Calculated properties

TaNa<sub>3</sub>Se<sub>2</sub>S<sub>2</sub> in Fmm2, #42 by r2SCAN+rVV10 shifted to the HSE06 gap -> static refractive index n(0) 2.30, electronic contribution to the dielectric constant 5.29, refractive index at 589 nm 2.49, birefringence in the long-wavelength limit 0.050, birefringence value (Δn) at λ = 589 nm 0.084, absorption threshold for vertical transitions at α = 1 μm⁻¹ 2.72 eV
Tl2SrPaBr8 in P2/m by r2SCAN+rVV10 shifted to the HSE06 gap -> static refractive index n(0) 1.80, electronic contribution to the dielectric constant 3.24, refractive index at 589 nm 1.83, birefringence in the long-wavelength limit 0.076, birefringence value (Δn) at λ = 589 nm 0.083, reciprocal dispersive power 33
C<sub>11</sub>H<sub>14</sub>BCoF<sub>4</sub> in Cc, #9 by r2SCAN+rVV10 shifted to the HSE06 gap -> static refractive index n(0) 1.71, electronic contribution to the dielectric constant 2.94, refractive index at 589 nm 1.75, birefringence in the long-wavelength limit 0.135, birefringence value (Δn) at λ = 589 nm 0.173, reciprocal dispersive power 26
orthorhombic GeS2 in Fdd2 by r2SCAN+rVV10 shifted to the HSE06 gap -> static refractive index n(0) 2.26, electronic contribution to the dielectric constant 5.10, refractive index at 589 nm 2.36, birefringence in the long-wavelength limit 0.052, birefringence value (Δn) at λ = 589 nm 0.064, reciprocal dispersive power 17; vs lab value: refractive index = 2.25 (orthorhombic, single crystal, least principal value, yellow light)
ZnCr<sub>2</sub>O<sub>9</sub>P<sub>2</sub> in Pnma, #62 by r2SCAN+U shifted to the HSE06 gap -> static refractive index n(0) 1.82, electronic contribution to the dielectric constant 3.31, refractive index at 589 nm 1.85, birefringence in the long-wavelength limit 0.058, birefringence value (Δn) at λ = 589 nm 0.061, reciprocal dispersive power 39
C<sub>14</sub>H<sub>8</sub>S<sub>4</sub> in P-1, #2 by r2SCAN+rVV10 shifted to the HSE06 gap -> static refractive index n(0) 2.03, electronic contribution to the dielectric constant 4.10, refractive index at 589 nm 2.14, birefringence in the long-wavelength limit 0.653, birefringence value (Δn) at λ = 589 nm 0.806, reciprocal dispersive power 9.0
NaZnVCl<sub>6</sub> (sodium zinc vanadium chloride) in P-31c, #163 by r2SCAN+U shifted to the HSE06 gap -> static refractive index n(0) 1.82, electronic contribution to the dielectric constant 3.30, refractive index at 589 nm 1.86, birefringence in the long-wavelength limit 0.048, birefringence value (Δn) at λ = 589 nm 0.058, reciprocal dispersive power 22
BaAcPSe in R3m by r2SCAN+rVV10 shifted to the HSE06 gap -> static refractive index n(0) 2.64, electronic contribution to the dielectric constant 6.97, refractive index at 589 nm 3.01, birefringence in the long-wavelength limit 0.061, birefringence value (Δn) at λ = 589 nm 0.013, absorption threshold for vertical transitions at α = 1 μm⁻¹ 1.66 eV
C<sub>24</sub>H<sub>38</sub>N<sub>6</sub>O<sub>4</sub>P<sub>2</sub>PdS<sub>4</sub> in P-1, #2 by r2SCAN+rVV10 shifted to the HSE06 gap -> static refractive index n(0) 1.79, electronic contribution to the dielectric constant 3.19, refractive index at 589 nm 1.84, birefringence in the long-wavelength limit 0.333, birefringence value (Δn) at λ = 589 nm 0.405, reciprocal dispersive power 18
Tl2SeO4 in Pnma by r2SCAN shifted to the HSE06 gap -> static refractive index n(0) 1.97, electronic contribution to the dielectric constant 3.89, refractive index at 589 nm 2.03, birefringence in the long-wavelength limit 0.025, birefringence value (Δn) at λ = 589 nm 0.029, reciprocal dispersive power 25; vs lab value: refractive index = 1.964 (at 589 nm, greatest principal value)
C7H13NO8 in P21 by r2SCAN+rVV10 shifted to the HSE06 gap -> static refractive index n(0) 1.57, electronic contribution to the dielectric constant 2.45, refractive index at 589 nm 1.58, birefringence in the long-wavelength limit 0.108, birefringence value (Δn) at λ = 589 nm 0.114, reciprocal dispersive power 66
RbPuF4 in Pnma by r2SCAN shifted to the HSE06 gap -> static refractive index n(0) 1.55, electronic contribution to the dielectric constant 2.41, refractive index at 589 nm 1.56, birefringence in the long-wavelength limit 0.003, birefringence value (Δn) at λ = 589 nm 0.003, reciprocal dispersive power 81
NaSrTbCl<sub>6</sub> (sodium strontium terbium chloride) in P-31c, #163 by r2SCAN+rVV10 shifted to the HSE06 gap -> static refractive index n(0) 1.67, electronic contribution to the dielectric constant 2.80, refractive index at 589 nm 1.70, birefringence in the long-wavelength limit 0.010, birefringence value (Δn) at λ = 589 nm 0.011, reciprocal dispersive power 43
C4H10CuN12 in P21/c by r2SCAN+rVV10 shifted to the HSE06 gap -> static refractive index n(0) 1.75, electronic contribution to the dielectric constant 3.06, refractive index at 589 nm 1.78, birefringence in the long-wavelength limit 0.241, birefringence value (Δn) at λ = 589 nm 0.253, reciprocal dispersive power 35
LiAgPb<sub>2</sub>Br<sub>6</sub> (lithium silver lead bromide) in R3, #146 by r2SCAN shifted to the HSE06 gap+SOC -> static refractive index n(0) 2.16, electronic contribution to the dielectric constant 4.67, refractive index at 589 nm 2.28, birefringence in the long-wavelength limit 0.050, birefringence value (Δn) at λ = 589 nm 0.065, reciprocal dispersive power 12
Rb<sub>4</sub>InBr<sub>5</sub> (rubidium indium bromide) in I4, #79 by r2SCAN+rVV10 shifted to the HSE06 gap -> static refractive index n(0) 1.75, electronic contribution to the dielectric constant 3.08, refractive index at 589 nm 1.81, birefringence in the long-wavelength limit 0.025, birefringence value (Δn) at λ = 589 nm 0.041, reciprocal dispersive power 17
Lu11Y5O24 in C2 by r2SCAN shifted to the HSE06 gap -> static refractive index n(0) 1.92, electronic contribution to the dielectric constant 3.67, refractive index at 589 nm 1.94, birefringence in the long-wavelength limit 0.001, birefringence value (Δn) at λ = 589 nm 0.001, reciprocal dispersive power 48
C<sub>10</sub>H<sub>12</sub>MoO<sub>2</sub>S<sub>4</sub> in P-1, #2 by r2SCAN+rVV10 shifted to the HSE06 gap -> static refractive index n(0) 2.22, electronic contribution to the dielectric constant 4.93, refractive index at 589 nm 2.11, birefringence in the long-wavelength limit 0.536, birefringence value (Δn) at λ = 589 nm 0.788, absorption threshold for vertical transitions at α = 1 μm⁻¹ 1.74 eV
Gd6TeO12 in R-3 by r2SCAN shifted to the HSE06 gap -> static refractive index n(0) 1.97, electronic contribution to the dielectric constant 3.89, refractive index at 589 nm 2.00, birefringence in the long-wavelength limit 0.020, birefringence value (Δn) at λ = 589 nm 0.020, reciprocal dispersive power 43
LiMnO(PO4) in P-1 by r2SCAN+U shifted to the HSE06 gap -> static refractive index n(0) 2.09, electronic contribution to the dielectric constant 4.35, refractive index at 589 nm 2.19, birefringence in the long-wavelength limit 0.265, birefringence value (Δn) at λ = 589 nm 0.318, reciprocal dispersive power 12
YN<sub>3</sub>O<sub>9</sub> in P2<sub>1</sub>/c, #14 by r2SCAN+rVV10 shifted to the HSE06 gap -> static refractive index n(0) 1.69, electronic contribution to the dielectric constant 2.87, refractive index at 589 nm 1.72, birefringence in the long-wavelength limit 0.125, birefringence value (Δn) at λ = 589 nm 0.133, reciprocal dispersive power 38
MgSbF<sub>5</sub> in P2<sub>1</sub>/c, #14 by r2SCAN shifted to the HSE06 gap -> static refractive index n(0) 1.59, electronic contribution to the dielectric constant 2.53, refractive index at 589 nm 1.61, birefringence in the long-wavelength limit 0.038, birefringence value (Δn) at λ = 589 nm 0.041, reciprocal dispersive power 42
NaNpSn<sub>2</sub>Cl<sub>8</sub> (sodium neptunium tin chloride) in P-1, #2 by r2SCAN+rVV10 shifted to the HSE06 gap -> static refractive index n(0) 1.88, electronic contribution to the dielectric constant 3.55, refractive index at 589 nm 1.93, birefringence in the long-wavelength limit 0.073, birefringence value (Δn) at λ = 589 nm 0.088, reciprocal dispersive power 24
CsMn2F6 in Imma by r2SCAN+U shifted to the HSE06 gap -> static refractive index n(0) 1.98, electronic contribution to the dielectric constant 3.93, refractive index at 589 nm 1.55, birefringence in the long-wavelength limit 0.282, birefringence value (Δn) at λ = 589 nm 0.460, absorption threshold for vertical transitions at α = 1 μm⁻¹ 1.15 eV
C<sub>10</sub>H<sub>8</sub>N<sub>2</sub>Se in P-1, #2 by r2SCAN+rVV10 shifted to the HSE06 gap -> static refractive index n(0) 1.89, electronic contribution to the dielectric constant 3.59, refractive index at 589 nm 1.96, birefringence in the long-wavelength limit 0.383, birefringence value (Δn) at λ = 589 nm 0.439, reciprocal dispersive power 18
Sr2TcO3N in Cmcm by r2SCAN shifted to the HSE06 gap -> static refractive index n(0) 3.72, electronic contribution to the dielectric constant 13.8, birefringence in the long-wavelength limit 2.845, birefringence value (Δn) at λ = 589 nm 2.653, absorption threshold for vertical transitions at α = 1 μm⁻¹ 1.21 eV, computed absorption onset relative to the band gap 0.19 eV
Li<sub>2</sub>TlPdBr<sub>6</sub> (lithium thallium palladium bromide) in P-1, #2 by r2SCAN+rVV10 shifted to the HSE06 gap -> static refractive index n(0) 2.40, electronic contribution to the dielectric constant 5.74, refractive index at 589 nm 3.00, birefringence in the long-wavelength limit 0.210, birefringence value (Δn) at λ = 589 nm 0.817, absorption threshold for vertical transitions at α = 1 μm⁻¹ 1.28 eV
LaSCl in P21/c by r2SCAN+rVV10 shifted to the HSE06 gap -> static refractive index n(0) 2.12, electronic contribution to the dielectric constant 4.50, refractive index at 589 nm 2.20, birefringence in the long-wavelength limit 0.108, birefringence value (Δn) at λ = 589 nm 0.134, reciprocal dispersive power 18
ZnSe<sub>2</sub>O<sub>5</sub> in Pbcn, #60 by r2SCAN shifted to the HSE06 gap -> static refractive index n(0) 1.98, electronic contribution to the dielectric constant 3.92, refractive index at 589 nm 2.03, birefringence in the long-wavelength limit 0.085, birefringence value (Δn) at λ = 589 nm 0.087, reciprocal dispersive power 28
AgI-IV by r2SCAN shifted to the HSE06 gap+SOC -> static refractive index n(0) 2.29, electronic contribution to the dielectric constant 5.22, refractive index at 589 nm 2.46, birefringence in the long-wavelength limit 0.084, birefringence value (Δn) at λ = 589 nm 0.053, absorption threshold for vertical transitions at α = 1 μm⁻¹ 2.25 eV; vs lab value: AgI (cubic): refractive index = 2.216 (at 589 nm); AgI (iodyrite, P63mc): size of the birefringence = 0.01 (single crystal, at 589 nm); AgI (phase not stated): electronic permittivity = 4.9
Na2LiAgSe2 in Ibam by r2SCAN shifted to the HSE06 gap -> static refractive index n(0) 2.29, electronic contribution to the dielectric constant 5.25, refractive index at 589 nm 2.53, birefringence in the long-wavelength limit 0.015, birefringence value (Δn) at λ = 589 nm 0.101, absorption threshold for vertical transitions at α = 1 μm⁻¹ 1.98 eV
Na<sub>2</sub>LiCuF<sub>6</sub> (sodium lithium copper fluoride) in P2<sub>1</sub>/c, #14 by r2SCAN shifted to the HSE06 gap -> static refractive index n(0) 1.53, electronic contribution to the dielectric constant 2.35, refractive index at 589 nm 1.56, birefringence in the long-wavelength limit 0.005, birefringence value (Δn) at λ = 589 nm 0.006, reciprocal dispersive power 23